{"formula": "[Sn(C₂H₈NO)(OH)(H₂O)₃]²⁺ = [Sn(C₂H₇NO)(OH)(H₂O)]⁺ + 2 H₂O + H⁺ (aqueous)", "case": "ligand, in any protonation state: ethanolamine", "xc": "LC-ωPBE-D3(BJ)/SMD//B3LYP-D4 with no outer waters and a literature proton hydration energy", "remark": "the same calculation in ωB97M-V/SMD missed its lab check; the method's mean absolute error on like measurements is 4.1 log units", "pK_a at 25 °C": -0.5}